DFT results

compound	space group	system	theory	surface energy [J/m^2]
monoclinic MgGeO₃	C2/m	(0 0 1) surface, t_film = 17.2 Å	PBE	1.21